According to PBEsol, with HSE06's band energies, alpha-germanium telluride (carriers: holes) has a magnitude of the Seebeck coefficient at a hole concentration of 10¹⁸ cm⁻³ in that model of 440 μV/K and a hole density-of-states effective mass (HSE06 bands) of 0.88 m_0.
According to PBEsol, with HSE06's band energies, PtGeTe [P2₁3, cubic] (carriers: holes) has a magnitude of the Seebeck coefficient at a hole concentration of 10¹⁸ cm⁻³ in that model of 450 μV/K and a hole density-of-states effective mass (HSE06 bands) of 1.05 m_0.